DFT results

diamond cubic Si in Fd-3m, Al on Si's site next to interstitial Fe, charge +1, spin 2, about Cs symmetry, nucleus: Si with 4 Si at 2.36 to 2.41 Å and 1 Fe at 2.73 Å, 2.73 Å from the atom with the most spin | PBEsol on HSE06 geometries (remark: the isotropic part lacks core polarization) | ²⁹Si isotropic hf coupling (Axx + Ayy + Azz)/3 -4.15 MHz | anisotropic ²⁹Si hyperfine constant b (A∥ = a + 2b) -1.17 MHz
quartz (SiO2) in #154, Cu_i–C_Si, charge +2, spin 1/2, about C1 symmetry, nucleus: Si with 4 O at 1.59 to 1.68 Å and 1 Cu at 2.61 Å, 2.61 Å from the atom with the most spin | DFT-HSE06 (remark: the isotropic part lacks core polarization) | ²⁹Si isotropic hf coupling (Axx + Ayy + Azz)/3 7.77 MHz | anisotropic ²⁹Si hyperfine constant b (A∥ = a + 2b) -0.66 MHz
beta-Si3N4 in #176, P_N center, charge -1, spin 1/2, on the N site with 3 Si at a mean 1.74 Å, about C1 symmetry, nucleus: Si with 3 N at 1.75 to 1.76 Å, 1 P at 2.18 Å and 1 Si at 2.45 Å, with the most spin | DD-PBE0 on HSE06 geometries (remark: this charge is never the stable one; the isotropic part lacks core polarization) | ²⁹Si isotropic hf coupling (Axx + Ayy + Azz)/3 -273 MHz | anisotropic ²⁹Si hyperfine constant b (A∥ = a + 2b) -34.2 MHz
3C-SiC, Va_Si–Va_C, 3C polytype, charge 0, spin 1, about C3v symmetry, nucleus: Si with 4 C at 1.88 to 1.89 Å, 4.72 Å from the atom with the most spin, mean of 3 alike | PBEsol on HSE06 geometries (remark: the isotropic part lacks core polarization) | ²⁹Si isotropic hf coupling (Axx + Ayy + Azz)/3 0.80 MHz | anisotropic ²⁹Si hyperfine constant b (A∥ = a + 2b) -0.07 MHz